Simulation summary

Task: estimate the r2SCAN+rVV10 result for Ca,Nb-codoped polar orthorhombic HfO2 (Pca2₁) with 6.25% Ca and 12.5% Nb on the cation sites (relaxed lattice parameters and positions (zero stress), one Hf26Nb4Ca2O64 SQS, no configurational averaging).
Answer: average Born effective charge of Nb 6.14 e, average Born effective charge of Hf 5.26 e, average Born effective charge of Ca 2.57 e and average Born effective charge of O -2.60 e

Q: What does rev-vdW-DF2 give for the reaction IrO(cod)* → IrO* + cod* on Ir(100) (cod: 1,5-cyclooctadiene) (remark: this method missed its lab check; further bonds break past the saddle)?
A: The forward barrier E_a,fwd, referenced to the adsorbed reactant is 2.47 eV.

Task: estimate the r2SCAN+rVV10 result for an O atom (in C7H9MgO3; bonded to 2 O) of the adsorbed product of the step O-Mg(EtCp)* + O3 → O-Mg(EtCpO3)* (earlier: Mg(EtCp)2 binds at O-H and loses EtCp as EtCpH) on silanol-terminated SiO2 (α-cristobalite, (101) face) with 4.9 single ≡Si–OH sites per nm² (adsorption density 0.61 nm⁻²) (remark: the product may have lower forms).
Answer: length of the shortest oxygen–oxygen bond 1.44 Å, length of the longest oxygen–oxygen bond 1.45 Å and perpendicular height above the outermost heavy atom of the adsorbate-free substrate 4.0 Å

Task: estimate the rev-vdW-DF2 result for S-substitutional Mg in freestanding ML 2H-MoS2 (remark: such values missed their lab check).
Answer: trap level E_t − E_v (0/−) 1.54 eV, trap depth E_c − E_t (0/−) 0.19 eV and (0/-1) transition level referenced to vacuum -4.62 eV

Task: estimate the r2SCAN+rVV10//rev-vdW-DF2 result for SiH3SiH2 on the (0001) surface of ruthenium precovered with 11.8 fluorine atoms per nm² (periodic surface cell of 1.02 square nanometres) (remark: the same calculation in rev-vdW-DF2 missed its lab check on clean surfaces; an adsorbed state may be short-lived; an adsorbate has partly split).
Answer: ΔΔE_ads vs. clean surface (positive = weaker binding) 3.67 eV

Q: What does PBEsol on HSE06 geometries give for the (V_O + Sr_Hf) complex in ferroelectric orthorhombic hafnium(IV) oxide (charge +1, spin 1/2, on the O site with 3 Hf at a mean 2.10 Å, about C1 symmetry, nucleus: Hf with 7 O at 2.05 to 2.26 Å, 2.08 Å from the atom with the most spin) (remark: this charge is never the stable one; the electron may be partly the host's own)?
A: The ∫(ρ↑ − ρ↓) dV over the atom's Voronoi cell is -0.009 electrons.

Task: estimate the r2SCAN+rVV10 result for the reaction SiH(NMe2)3 → SiH(NMe2)2* + NMe2* (dissociative adsorption) on Si(100)-p(2×2), bare, with buckled dimers (computational cell spanning 1.18 nm^2).
Answer: Si–Si separation in the transition state (bond formed in the reaction) 2.84 Å, saddle-point distance R(N···Si) of the bond formed in the reaction 1.92 Å, TS bond length of the scissile Si-N bond 1.96 Å and saddle-point imaginary-mode frequency (lower bound) 431 cm-1

Q: What does LAK on r2SCAN geometries give for an In atom (with a share of the trapped electrons; neighbours O at 2.15, 2.16, 2.21, 2.29 and 2.50 Å; nearest metal In at 3.01 Å; 2.0 Å from the defect) at an O vacancy (charge 0; the missing O was bonded to 3 In and 1 Ga; nearest metals In at 2.0 Å, In at 2.1 Å, In at 2.1 Å, Ga at 2.3 Å and Ga at 4.0 Å) in amorphous InGaO_x (In/Ga = 2/1) (remark: such values missed their lab check, which had only other elements; a learned potential made the glass; it may ionize in a larger cell)?
A: The ¹¹⁵In NQCC (C_Q) is -172 MHz and the η_Q is 0.42.

Task: estimate the DFT-HSE06 result for Zn on Si's site in zinc-blende SiGe [F-43m] (an ordered alloy, charge 0, spin 1, about C3v symmetry, nucleus: Ge with 4 Si at 2.40 to 2.41 Å, 3.91 Å from the atom with the most spin, mean of 6 alike) (remark: probably depends on the cell's size; the isotropic part lacks core polarization).
Answer: ⁷³Ge hyperfine principal value A_1 (ordered by increasing magnitude) -0.02 MHz, ⁷³Ge principal hyperfine coupling constant of intermediate magnitude -0.15 MHz and ⁷³Ge principal hyperfine coupling constant (largest in magnitude) -2.96 MHz

Q: What does PBEsol on HSE06 geometries give for a Mg_Al center in theta-aluminum(III) oxide (charge 0, spin 1/2, on the Al site with 6 O at a mean 1.93 Å, about C1 symmetry, nucleus: O with 3 Al at 1.77 to 1.89 Å, 3.08 Å from the atom with the most spin) (remark: HSE06, which gave the structure, may spread the hole too far)?
A: The ¹⁷O Fermi contact term is -3.06 MHz, the anisotropic ¹⁷O hyperfine coupling constant b (A∥ = a + 2b) is -6.89 MHz, the nuclear quadrupole coupling constant of ¹⁷O is 2.08 MHz and the ∫(ρ↑ − ρ↓) dV over the atom's Voronoi cell is 0.043 electrons.

Q: What does DFT-HSE06 give for an Al_Y center in cubic yttrium sesquioxide (charge +1, spin 1/2, on the Y site with 6 O at a mean 2.28 Å, about C1 symmetry, nucleus: O with 1 Al at 1.88 Å and 3 Y at 2.40 to 2.54 Å, 2.96 Å from the atom with the most spin)?
A: The ¹⁷O Fermi contact term is -2.87 MHz, the anisotropic ¹⁷O hyperfine coupling constant b (A∥ = a + 2b) is -5.74 MHz, the nuclear quadrupole coupling constant of ¹⁷O is -2.56 MHz, the quadrupolar asymmetry parameter η_Q is 0.75, the ∫(ρ↑ − ρ↓) dV over the atom's Voronoi cell is 0.031 electrons and the N_s↑ − N_s↓ in the atom's PAW sphere is 0.001 electrons.

Q: What does rev-vdW-DF2 give for Mo(PF3)6(g) + 2 SiH4(g) → MoSi2(s) + 6 PF3(g) + 4 H2(g) (remark: this method missed its lab check, putting depositions too far uphill)?
A: The thermodynamic driving force as ΔG of reaction at 200 °C, each gas at 1 bar is -4.20 eV, the thermodynamic driving force as ΔG of reaction at 300 °C, each gas at 1 bar is -5.22 eV and the thermodynamic driving force as ΔG of reaction at 400 °C, each gas at 1 bar is -6.23 eV.

Task: estimate the ωB97M-V/SMD//B3LYP-D4 result for aqueous Ti-O scission with HF2⁻ as the etching species (Ti(OH)3-OTi(OH)3 cluster for TiO2) (1 extra explicit water, etchant concentration 1 mol dm⁻³, route on which the metal binds the new group first) (remark: this method missed its lab check; includes the metal's uptake of water; the metal may hold too few waters; with so few waters the separated reactants lie too high, so the etchant seems too reactive; forms with a further bridge, which can be much lower, were left out).
Answer: Gibbs free energy of the product complex relative to the separated reactants at 25 °C -31.6 kJ mol⁻¹

Task: estimate the RPBE//r2SCAN+rVV10 result for initially bare Ta(110), after adsorbing 4.3 O per nm² (0.92 nm² cell) (remark: r2SCAN+rVV10 missed its lab check on level shifts).
Answer: electron work function 4.11 eV and shift in work function (ΔΦ) caused by the surface modification -0.52 eV

Q: What does rev-vdW-DF2 give for COOH adsorbed on (CH3)3CN-precovered Mo(110) with 1.7 (CH3)3CN per nm² (periodic surface cell of 1.75 square nanometres) (remark: this method missed its lab check on clean surfaces; the clean surface's cell may differ in width)?
A: The ΔΔE_ads vs. clean surface (positive = weaker binding) is -0.10 eV.

Task: estimate the harmonic transition-state theory on r2SCAN+rVV10//rev-vdW-DF2 result for the surface reaction Si3H8* + Br* → SiH3SiH2SiH2* + HBr* on an Si/Ti-terminated C54-TiSi2(131) slab in the a < b < c axis setting (remark: the same calculation in rev-vdW-DF2 missed its lab check on barriers; a bond is so stretched that an adsorbate may be little more than its pieces; the saddle has no imaginary mode on a rigid slab; close to its periodic image, so may depend on the cell's size).
Answer: log10 of the reverse rate constant in s⁻¹ at 300 °C, per site at unit coverages 3.0

Q: What does DFT-HSE06 give for the (V_In + Se_P) complex in zincblende indium monophosphide [F-43m] (most stable configuration of each charge state)?
A: The charge-state -1 relaxation volume, Fermi level pinned to the valence band edge is -9.5 Å^3, the relaxation volume for q = -1, E_F at the CBM is -23.7 Å^3, the lower bound over defect orientations of the formation energy change per unit tensile biaxial strain in the (001) plane, charge -1, Fermi level at VBM is 28 meV/%, the max. slope of formation energy vs. (001) biaxial tensile strain across orientational variants of the defect, q = -1, E_F = VBM is 43 meV/%, the strain derivative of the defect formation energy for uniaxial stress along [110] (tensile strain positive), charge state -1, E_F at the VBM, minimum over defect orientations is 6 meV/% and the max. dE_f/dε over orientations (uniaxial stress ∥ [110], tensile ε > 0, q = -1, E_F = E_VBM) is 34 meV/%.

Q: What does ωB97X-D3(BJ) give for the transition state of the gas-phase protolysis Ru(CH3)Cp(CO)2 + CH3OH → Ru(CH3O)Cp(CO)2 + CH4 (singlet path, step 1 of 2)?
A: The Ru–C separation for the bond that undergoes scission in the reaction is 2.29 Å, the Mayer bond order (MBO) of the Ru–C bond cleaved during the reaction is 0.63, the H–O separation for the bond that undergoes scission in the reaction is 1.20 Å, the Mayer bond order (MBO) of the H–O bond cleaved during the reaction is 0.47, the Ru–O separation for the bond created by the reaction is 2.82 Å and the Mayer bond index of the Ru-O bond that the reaction creates is 0.00.

Task: estimate the TASK result for complex of one oxygen vacancy and 2 hydrogen atoms near the a-La2O3/a-SiO2 interface (6.0 Å deep in a-SiO2, measured from interface 1) (remark: one site in one model; a metastable level in HSE06; the passivant doesn't stay bonded at the defect; the same calculation in HSE06 missed its lab check).
Answer: thermodynamic transition level ε(+2/+1) relative to the valence band maximum of amorphous La2O3 1.31 eV

Task: estimate the rev-vdW-DF2//r2SCAN+rVV10 result for the ligand transfer F* + SiCl(CH3)3 → Cl* + SiF(CH3)3, which hands Cl to a top Al atom (originally bonded to 6 F) on 6-coordinate surface site on α-AlF3(01-12) (in-plane supercell area: 1.92 nm2) (remark: not checked against measurements; the product has a lower form).
Answer: ΔE_rxn (separated reactants → separated products) 0.74 eV and E_des(product) 1.26 eV

Q: What does DFT-r2SCAN give for an In atom (with a share of the trapped electrons; neighbours O at 2.12, 2.22, 2.27 and 2.33 Å; nearest metal In at 2.86 Å; 1.78 Å from the defect) at an O vacancy holding one H (charge -1; as H on metal; the missing O was bonded to 2 In and 1 Zn; nearest metals In at 1.8 Å, In at 1.9 Å, Zn at 2.2 Å, Ga at 3.3 Å and Zn at 3.5 Å) in melt-quenched amorphous InGaZnO4 (quench rate 3 K/ps) (remark: such values missed their lab check, which had only other elements; a learned potential made the glass; it may ionize in a larger cell; metals trap two of the electrons, and in HSE06 such forms are almost never as stable as charge +1)?
A: The ¹¹⁵In NQCC (C_Q) is -194 MHz and the η_Q is 0.64.

Task: estimate the DFT-PBEsol result for the AlN(10-10)-supported Ti_3 cluster (bare support) (lowest-energy geometry found, no chemical reaction with the support) (remark: the same calculation in r2SCAN+rVV10 missed its lab check; the intact adatom is only metastable; its magnetic state differs between methods; the flat form isn't level).
Answer: average adatom–adatom binding energy per atom of the cluster, isolated-adatom reference (positive = attractive) 0.48 eV

Q: What does HSE06-D3(BJ)//r2SCAN+rVV10 give for the reaction Co(dmae)2* → Co vacancy + Co(dmae)2(g) (dmae = 2-dimethylaminoethoxide) at a top Co atom (originally bonded to 5 Cl) on (10-14) CoCl2 (in-plane supercell area: 1.49 nm2) (remark: not checked against measurements)?
A: The etch product desorption energy is 3.84 eV.

Task: estimate the DFT-r2SCAN result for Sb substituting for Si at the coincidence interface of C54 TiSi2(001) with N-terminated TiN(111) (substituting on the most open Si site, one solute atom per 1.38 nm², matched at 7:19 surface cells, rotated by 4.2°, TiN strained by -3.1% and -3.6%, with a the shortest axis and c the longest) (remark: not checked against measurements; an idealized interface, with no sites tried inside the TiN).
Answer: segregation energy relative to a substitutional site in bulk TiSi2 (negative = favorable segregation) -0.53 eV